DFT results

## Pd3P in Pnma, no spin
r2SCAN results
calculated band gap: 0.00 eV
lab value: Pd3P (Fe3C type, oP16, Pnma): band gap = 0 eV (a metal, no gap)

## LaIn7Ga24O48 in Cm, #8
B3LYP results
calculated band gap: 3.59 eV